We ran r2SCAN on Ni₂PtCu₅ (space group I4/mmm) and found that its resistivity times mean free path along worst axis is 15.0 ×10⁻¹⁶ Ω m² and its spin polarisation of current is 27 %.